Simulation summary

Cs2PtC2 (space group P-3m1), hole-type charge carriers / r2SCAN with spin–orbit coupling (remark: The undoped crystal's own electrons and holes change the coefficient by 10 μV/K or more up to 10¹⁸ per cm³ at 900 K, and the second set's often at heavier doping and lower temperature too. Those values hang on the gap, and on giving electrons and holes the same relaxation time. r2SCAN usually makes a gap too narrow. HSE06 gives these bands a gap of 1.53 eV) / Seebeck coefficient at 300 K (doping 1e+18 per cm³) 674 μV/K / Seebeck coefficient at 300 K (doping 1e+19 per cm³) 475 μV/K / Seebeck coefficient at 300 K (doping 1e+20 per cm³) 276 μV/K / Seebeck coefficient at 300 K (doping 1e+21 per cm³) 68 μV/K
K3BiO4 (space group P-1) / r2SCAN meta-GGA / energy of formation -1.43 eV per atom